Calculated properties

RuNbO4 (Cmmm), -1% biaxial strain in the (001) plane; SevenNet-0 (machine-learned potential); strain-induced change in total energy: 1.434 meV/atom; mean in-plane stress (negative in compression): -1.980 GPa
SrCeO3 (P3m1), +1.6% biaxial strain in the (0001) plane; PBE+D3; strain-induced change in total energy: 5.184 meV/atom; mean in-plane stress (negative in compression): 3.384 GPa
Bi3Se4 (bismuth selenide) (R-3m), +0.8% uniaxial strain along [1-100]; PBE+D3(BJ) (remark: doubtful); strain-induced change in total energy: -0.073 meV/atom
Hf-Zr-Au-Ag compound HfZr5Au2Ag (Fmm2), +3% biaxial strain in the (001) plane; MACE-MPA-0 (machine-learned potential); strain-induced change in total energy: 6.994 meV/atom; mean in-plane stress (negative in compression): 1.567 GPa
ordered InP0.125As0.875 (I-42m), +0.75% biaxial strain in the (110) plane; GFN1-xTB (tight binding); strain-induced change in total energy: 0.684 meV/atom; mean in-plane stress (negative in compression): 0.544 GPa
ordered InP0.375As0.625 (Pm), +2% biaxial strain in the (001) plane, other dimensions held; r²SCAN; strain-induced change in total energy: 9.616 meV/atom; mean in-plane stress (negative in compression): 2.709 GPa
tetragonal bismuth chloride oxide, +1% uniaxial strain along [001]; MACE-MPA-0+D3(BJ) (machine-learned potential); strain-induced change in total energy: 0.216 meV/atom; uniaxial stress (tension positive): 0.363 GPa
Ti-Mo compound TiMo2 (Fmmm), +1.5% biaxial strain in the (010) plane; MACE-MPA-0 (machine-learned potential); strain-induced change in total energy: 6.680 meV/atom; mean in-plane stress (negative in compression): 4.328 GPa
marcasite-type ruthenium diarsenide, +2.4% biaxial strain in the (001) plane; PW91; strain-induced change in total energy: 22.17 meV/atom; mean in-plane stress (negative in compression): 8.258 GPa
ordered GaAs0.6Sb0.4 (R3m), +1% biaxial strain in the (0001) plane; SevenNet-0 (machine-learned potential); strain-induced change in total energy: 1.335 meV/atom; mean in-plane stress (negative in compression): 0.802 GPa
HfSSe (P3m1), +1.5% biaxial strain in the (0001) plane; LDA; strain-induced change in total energy: 4.814 meV/atom; mean in-plane stress (negative in compression): 2.279 GPa
RuCo2Ni2Si10 (ruthenium cobalt nickel silicide) (R-3m), +1% biaxial strain in the (0001) plane; SevenNet-l3i5 (machine-learned potential); strain-induced change in total energy: 1.265 meV/atom; mean in-plane stress (negative in compression): 1.514 GPa